Calculated properties

At the HSE06 hybrid DFT level, K2TlVSe4 (I-42m) (-1% uniaxial strain along [001]) shows a lowest optical phonon at the zone centre (negative if imaginary) of 41.01 cm⁻¹.